Task: estimate the r2SCAN meta-GGA result for ordered Zr₀.₅Ti₀.₅Te₂ [P2/m] (at 1.5 GPa).
Answer: D(E) averaged from about 0.2 eV below to about 0.2 eV above EF 0.323 states/eV per atom